Calculated properties

[r²SCAN on HSE06 geometries] bixbyite yttria, Sn replacing Y, charge -2, spin 1/2, on the Y site with 6 O at a mean 2.28 Å, about C3 symmetry, nucleus: Y with 6 O at 2.21 to 2.36 Å, 3.56 Å from the atom with the most spin, mean of 3 alike (remark: this charge is never the stable one; the isotropic part lacks core polarization): ⁸⁹Y isotropic hyperfine coupling constant = -3.29 MHz, axial component b of the ⁸⁹Y hyperfine tensor (where A∥ = a + 2b) = -1.67 MHz
[DFT-HSE06] α-aluminum oxide, defect pair of Cl replacing O and Y replacing Al, charge 0, spin 1/2, about C1 symmetry, nucleus: Y with 8 O at 2.09 to 3.07 Å and 1 Cl at 2.44 Å, part of the defect and with the most spin (remark: hardly checked against measurements for such a metal; this charge is never the stable one; the orbital term is left out, and may be large; the isotropic part lacks core polarization): ⁸⁹Y isotropic hyperfine coupling constant = 4.73 MHz, axial component b of the ⁸⁹Y hyperfine tensor (where A∥ = a + 2b) = 5.64 MHz